First-principles data

In2 N5 Sc2 Y1 (R3m), +3% (0001) biaxial strain, out-of-plane dimension fixed / WC / reciprocal of the direction-averaged inverse hole effective mass 0.575 m_0